With PBEsol, we obtain for Rh4Ga3Ge (space group P4/mmm) a second-order elastic constant C33 of 245.7 GPa, a second-order elastic constant C44 of 66.13 GPa, a VRH Poisson's ratio of 0.369, a polycrystalline longitudinal sound velocity of 5.201 km s⁻¹, a S-wave velocity of the polycrystalline material of 2.368 km s⁻¹ and a Debye temperature (elastic) of 333.1 K.